According to HSE06 hybrid DFT, ZnSiP2 (zinc silicon phosphide) (Cm) has a formation energy of -0.34 eV/atom. Experimentally, ZnSiP2 (I-42d) has a formation enthalpy of -123.9 kJ/mol.

At the DFT (PBEsol) level, Zr2TaRu6Al3 (Cmmm) shows a formation energy of -0.65 eV/atom.

At the r²SCAN+SOC level, Fr2SbIBr4 (I4mm) shows a formation energy of -1.44 eV/atom.

At the DFT-LDA level, Rh4Zn3Al (I4/mmm) shows a formation energy of -0.59 eV/atom.

At the N12 level, NbCd3 (Pm-3m) shows a formation energy of 0.12 eV/atom.

At the DFT (PBEsol) level, Ba3Li2Zn (P4/mmm) shows a formation energy of -0.03 eV/atom.

According to revTPSS, ordered W0.5Mo0.5Pt (Pmmm) has a formation energy of -0.23 eV/atom.

At the rMS-RPBEl level, Ag2Hg2P2Se3S5 (P1) (remark: doubtful: it includes the strain energy of another functional's geometry) shows a formation energy of -0.09 eV/atom.